DFT results

reaction Ir(CH2CHCHCH2)(Cp)* → Ir(CH2CHCCH2)(Cp)* + H* on Ir(111) precovered with 5.6 NH per nm², 1.61 nm² of surface per periodic cell
functional: harmonic transition-state theory on RPBE//rev-vdW-DF2
remark: the layer rearranges into a lower form than its reference; the layer has a lower arrangement that the search missed; counts from the reactant's rearranged layer; the top may be too high, as its layer is in a higher form than the reactant's; the search may have missed a lower arrangement of the layer; may be too fast, as any rise to the separated fragments isn't counted; the reactant is unbound in this method, so this means little
log10 k$_{fwd}$ (s⁻¹) at 200 °C: -3.7
log10 k$_{fwd}$ (s⁻¹) at 300 °C: -0.9
log10 k$_{fwd}$ (s⁻¹) at 400 °C: 1.1

polar orthorhombic (Pca21) ZrO2 with Al on 6.25% of the cation sites and W on 3.12% of the cation sites, stress-free, one quasi-random Zr29Al2WO64 cell, uniform polarization reversal with oxygen crossing the cation planes, through Pbcm
functional: DFT (PBEsol)
remark: the same calculation in r2SCAN+rVV10 missed its lab check; real films switch at far lower fields
ideal coercive field from the steepest point of the switching energy profile, forward: 13.0 MV/cm
intrinsic coercive field for backward switching, from the steepest slope of the energy path: 14.0 MV/cm

rutile GeO2 in P42/mnm, Pd on Ge's site, charge 0, atom: O with 2 Ge at 1.86 to 1.89 Å and 1 Pd at 1.96 Å, 2.0 Å from the defect
functional: r2SCAN meta-GGA
ground-state Bader charge of O: -1.12 e
defect-induced change in the Bader charge on oxygen: 0.17 e

zinc-blende InP in F-43m, interstitial Hf, in the lowest form on its migration path
functional: DFT (PBEsol)
remark: the same calculation in r2SCAN missed its lab check
relaxation volume for q = +2, E$_{F}$ at the VBM: 28.3 Å³
trace of the relaxation volume tensor for q = +2, E$_{F}$ at the CBM: 54.0 Å³

the transition state of the gas-phase protolysis ReCl5 + HI → ReCl4I + HCl, triplet path
functional: ωB97X-V
magnitude of the imaginary vibrational frequency: 696 1/cm
Hirshfeld charge of the first reactant fragment: -0.06 e
spin density summed over the first reactant's atoms: 1.99

6-coordinate surface site on α-AlF$_{3}$(01-12), ligand transfer F* + Ga(CH3)3 → CH3* + GaF(CH3)2, which hands CH3 to a top Al atom (originally bonded to 6 F), simulation cell with a 1.92 nm² cross-section parallel to the surface
functional: rev-vdW-DF2//r2SCAN+rVV10
remark: r2SCAN+rVV10 missed its lab check on barriers; a higher saddle may lie on the way; a more strongly bound state lies off this path; the barrier may be largely the molecule's release from another site; the saddle may be that of another motion
overall activation barrier including product desorption (maximum energy increase from any state to a subsequent one): 2.03 eV

reaction Ti(C6H6)2(g) + 4 SiH3Cl(g) → TiSi2(s) + C6H6(g) + 2 SiCl2(g) + 3 C2H2(g) + 6 H2(g)
functional: ωB97M(2) with measured sublimation enthalpies and rev-vdW-DF2's formation energy of the solid
remark: the same calculation in ωB97M-V missed its lab check
enthalpy change of the reaction at 298 K: 7.26 eV

HfAl$_{2}$O$_{5}$ in the amorphous state, one H2 molecule, guest in the most stable position of one cell, its centre 2.27 Å from the nearest atom of the empty glass, nearest guest–host pair H–O at 2.03 Å
functional: rev-vdW-DF2 on r2SCAN+rVV10 geometries
remark: not checked against measurements; a learned potential made the glass; for the intact gas, which may also react with the glass
solution energy (relative to the free gas, negative if bound): 0.29 eV

W(110) (clean surface), Cl atom (bonded to Al) of intact adsorbed AlCl3, adsorbed at an areal density of 0.88/nm²
functional: r2SCAN ΔSCF on r2SCAN+rVV10 geometries
remark: not checked against measurements; at best metastable, as a reacted form is lower
Cl 2p3/2 BE shift, initial-state part (adsorbate-free surface WF added, reference: Cl bonded to Al in gas-phase AlCl$_{3}$): -0.83 eV

amorphous oxide of In and Zn in the atomic ratio 1:5, O atom (bonded to 1 In and 3 Zn; 3.12 Å from the defect) at an O vacancy holding one H (charge +1; as H on metal; the missing O was bonded to 2 In and 2 Zn; nearest metals Zn at 2.0 Å, Zn at 2.0 Å, In at 2.2 Å, In at 2.9 Å and Zn at 3.2 Å)
functional: LAK on r2SCAN geometries
remark: such values missed their lab check; a learned potential made the glass
¹⁷O quadrupolar coupling constant C_Q: 1.85 MHz

HfO2 in Pca21, Al on Hf's site next to Y on Hf's site, in its lowest form at each charge
functional: r2SCAN meta-GGA
remark: not checked against measurements
P$_{min}$ (q = 0), lowest principal value of the elastic dipole tensor P$_{ij}$ (P > 0 for expansion): 4.7 eV
intermediate principal elastic dipole component, charge 0 (sign convention: positive = expansive): 11.5 eV
highest principal component of the elastic dipole tensor, P$_{max}$ (charge state 0, positive for expansion of the host): 13.0 eV

clean α-Al$_{2}$O$_{3}$(1-102), O atom (bonded to H and C, and to Al of the surface; donating 2 H bonds to O) of intact adsorbed acetylacetone (enol), adsorbed at an areal density of 0.82/nm²
functional: PBEsol ΔSCF on r2SCAN+rVV10 geometries
remark: at best metastable, as a reacted form is lower
O 1s binding energy (referenced to the vacuum level of the adsorbate-free surface, calibrated to one measured line): 539.87 eV
O 1s binding energy shift relative to the substrate peak: 3.74 eV